{"compound": "ScTaC2", "space_group": "R-3m", "method": "PET-OMat-S (machine-learned potential)", "mean atomic volume [A^3/atom]": 12}
{"compound": "HfTiO4", "space_group": "I-4m2, No. 119", "system": "(100) surface, 7.8 Å film", "method": "PBEsol", "theoretical E_gap [eV]": 3.0, "experiment": "HfTiO4 (orthorhombic, Pbcn): optical gap 3.42 eV (nanostructure, nanocrystalline sputtered film, allowed indirect transition, optical transmission)"}